Calculated properties

Within r2SCAN with semicore states, an In atom (bonded to 6 O at 2.08 to 2.39 Å) in amorphous indium gallium oxide with an atomic In:Ga ratio of 1:2 (defect-free, melt-quenched sample 6) (remark: such values missed their lab check, which had only other elements; a learned potential made the glass) is found to have a quadrupole coupling constant C_Q of ¹¹⁵In of 243 MHz.

An In atom (bonded to 5 O; 3.66 Å from the defect) at interstitial H (charge -1; as H on metal; nearest metals Zn at 1.6 Å, Zn at 1.7 Å, Ga at 2.5 Å, Zn at 2.5 Å and Ga at 3.0 Å) in In-Ga-Zn oxide (amorphous, 2:1:3 metal atomic ratio) was studied in LAK on r2SCAN geometries (remark: such values missed their lab check, which had only other elements; a learned potential made the glass; usually not the lowest form at this charge), where its quadrupole coupling constant C_Q of ¹¹⁵In equals 203 MHz.

An In atom (bonded to 4 O; to 5 O without the defect; 2.17 Å from the defect) at an O vacancy (charge +2; the missing O was bonded to 1 In and 2 Zn; nearest metals Zn at 2.0 Å, Zn at 2.1 Å, In at 2.2 Å, Zn at 3.4 Å and Zn at 3.6 Å) in amorphous indium zinc oxide with an atomic In:Zn ratio of 1:1 was studied in HSE06 on r2SCAN geometries (remark: such values missed their lab check, which had only other elements; a learned potential made the glass), where its quadrupole coupling constant C_Q of ¹¹⁵In equals 316 MHz.

An In atom (bonded to 5 O; 3.12 Å from the defect) at an O vacancy holding two H (charge 0; as two H on metals; the missing O was bonded to 4 In; nearest metals In at 2.2 Å, In at 2.2 Å, In at 2.3 Å, In at 2.4 Å and Ga at 3.7 Å) in amorphous indium gallium oxide with an atomic In:Ga ratio of 2:1 was studied in r2SCAN (remark: such values missed their lab check, which had only other elements; a learned potential made the glass; the sign means little, as η is near 1), where its quadrupole coupling constant C_Q of ¹¹⁵In equals -175 MHz and its EFG asymmetry parameter η equals 0.94.

Within LAK on r2SCAN geometries, an In atom (bonded to 5 O and 1 H; to 5 O without the defect; 2.29 Å from the defect) at interstitial H (charge -1; as H on metal; nearest metals Zn at 1.6 Å, In at 1.9 Å, In at 2.3 Å, Zn at 3.0 Å and Zn at 3.5 Å) in In-Ga-Zn oxide (amorphous, 3:1:1 metal atomic ratio) (remark: such values missed their lab check, which had only other elements; a learned potential made the glass; usually not the lowest form at this charge) is found to have a quadrupole coupling constant C_Q of ¹¹⁵In of -183 MHz.

An In atom (bonded to 6 O at 2.09 to 2.38 Å) (the higher in coupling of 2 such) in amorphous In-Ga oxide (In:Ga = 3:1) (defect-free, quenched sample 8) was studied in LAK on r2SCAN geometries (remark: such values missed their lab check, which had only other elements; a learned potential made the glass), where its quadrupole coupling constant C_Q of ¹¹⁵In equals -154 MHz.

Within HSE06 on r2SCAN geometries, an In atom (bonded to 6 O; 3.58 Å from the defect) at an O vacancy (charge +2; the missing O was bonded to 1 In, 2 Ga and 1 Zn; nearest metals Zn at 2.4 Å, Ga at 2.5 Å, In at 2.8 Å, Ga at 2.9 Å and Ga at 3.5 Å) in amorphous In-Ga-Zn oxide (In:Ga:Zn = 3:2:1) (remark: such values missed their lab check, which had only other elements; a learned potential made the glass) is found to have a quadrupole coupling constant C_Q of ¹¹⁵In of 212 MHz.

An In atom (bonded to 6 O; 2.54 Å from the defect) at interstitial H (charge +1; as a hydroxyl; nearest metals Zn at 2.2 Å, In at 2.5 Å, Zn at 2.5 Å, In at 2.5 Å and In at 2.6 Å) in In-Ga-Zn oxide (amorphous, 5:1:6 metal atomic ratio) was studied in HSE06 on r2SCAN geometries (remark: such values missed their lab check, which had only other elements; a learned potential made the glass), where its quadrupole coupling constant C_Q of ¹¹⁵In equals 161 MHz.

An In atom (bonded to 5 O and 1 H; to 6 O without the defect; 1.91 Å from the defect) at an O vacancy holding two H (charge +2; as one H on metal and a hydroxyl; the missing O was bonded to 2 In and 1 Zn; nearest metals Zn at 1.9 Å, In at 2.3 Å, In at 2.5 Å, Zn at 2.7 Å and In at 3.4 Å) in amorphous indium zinc oxide with an atomic In:Zn ratio of 5:1 was studied in r2SCAN (remark: such values missed their lab check, which had only other elements; a learned potential made the glass), where its quadrupole coupling constant C_Q of ¹¹⁵In equals -161 MHz and its EFG asymmetry parameter η equals 0.59.

Within LAK on r2SCAN geometries, an In atom (bonded to 6 O; 3.45 Å from the defect) at interstitial H (charge -1; as H on metal; nearest metals In at 1.7 Å, In at 3.1 Å, In at 3.1 Å, In at 3.2 Å and In at 3.5 Å) in glassy In<sub>2</sub>O<sub>3</sub> (remark: such values missed their lab check, which had only other elements; a learned potential made the glass; usually not the lowest form at this charge; includes a lasting rearrangement of the glass; the sign means little, as η is near 1) is found to have a quadrupole coupling constant C_Q of ¹¹⁵In of 124 MHz.

An In atom (bonded to 4 O; to 5 O without the defect; 2.43 Å from the defect) at an O vacancy (charge 0; the missing O was bonded to 4 In; nearest metals In at 1.8 Å, In at 2.0 Å, In at 2.4 Å, In at 2.7 Å and In at 3.9 Å) in In-Ga-Zn oxide (amorphous, 10:1:1 metal atomic ratio) was studied in r2SCAN (remark: such values missed their lab check, which had only other elements; a learned potential made the glass), where its quadrupole coupling constant C_Q of ¹¹⁵In equals -256 MHz and its EFG asymmetry parameter η equals 0.45.

An In atom (bonded to 6 O; 3.19 Å from the defect) at interstitial H (charge -1; as H on metal; nearest metals Zn at 1.7 Å, In at 1.9 Å, In at 2.7 Å, In at 3.1 Å and In at 3.2 Å) in amorphous indium zinc oxide with an atomic In:Zn ratio of 2:1 was studied in r2SCAN (remark: such values missed their lab check, which had only other elements; a learned potential made the glass; usually not the lowest form at this charge), where its quadrupole coupling constant C_Q of ¹¹⁵In equals 190 MHz and its EFG asymmetry parameter η equals 0.67.

An In atom (bonded to 6 O at 2.07 to 2.40 Å) in amorphous In-Ga-Zn oxide (In:Ga:Zn = 2:3:1) (defect-free, quenched sample 3) was studied in LAK on r2SCAN geometries (remark: such values missed their lab check, which had only other elements; a learned potential made the glass), where its quadrupole coupling constant C_Q of ¹¹⁵In equals -253 MHz.

Within r2SCAN with semicore states, an In atom (bonded to 6 O at 2.08 to 2.31 Å) in amorphous In-Zn oxide (In:Zn = 1:2) (defect-free, quenched sample 5) (remark: such values missed their lab check, which had only other elements; a learned potential made the glass) is found to have a quadrupole coupling constant C_Q of ¹¹⁵In of 216 MHz.

Within r2SCAN with semicore states, an In atom (bonded to 5 O at 2.08 to 2.37 Å) in In-Ga-Zn oxide (amorphous, 4:1:1 metal atomic ratio) (defect-free, melt-quenched sample 6) (remark: such values missed their lab check, which had only other elements; a learned potential made the glass) is found to have a quadrupole coupling constant C_Q of ¹¹⁵In of -300 MHz.

Within r2SCAN with semicore states, an In atom (bonded to 6 O at 2.12 to 2.24 Å) in In-Ga-Zn oxide (amorphous, 1:4:1 metal atomic ratio) (defect-free, melt-quenched sample 8) (remark: such values missed their lab check, which had only other elements; a learned potential made the glass) is found to have a quadrupole coupling constant C_Q of ¹¹⁵In of -67 MHz.

Within r2SCAN, an In atom (bonded to 5 O; 2.55 Å from the defect) at interstitial H (charge +1; as a hydroxyl; nearest metals Ga at 2.4 Å, Ga at 2.5 Å, In at 2.6 Å, In at 2.6 Å and In at 2.7 Å) in amorphous indium gallium oxide with an atomic In:Ga ratio of 1:1 (remark: such values missed their lab check, which had only other elements; a learned potential made the glass) is found to have a quadrupole coupling constant C_Q of ¹¹⁵In of 314 MHz and an EFG asymmetry parameter η of 0.58.

An In atom (bonded to 6 O; 3.97 Å from the defect) at an O vacancy holding two H (charge +2; as one H on metal and a hydroxyl; the missing O was bonded to 3 In and 1 Zn; nearest metals Zn at 1.7 Å, In at 2.0 Å, In at 2.6 Å, In at 3.0 Å and In at 3.6 Å) in amorphous indium zinc oxide with an atomic In:Zn ratio of 1:3 was studied in LAK on r2SCAN geometries (remark: such values missed their lab check, which had only other elements; a learned potential made the glass), where its quadrupole coupling constant C_Q of ¹¹⁵In equals 208 MHz.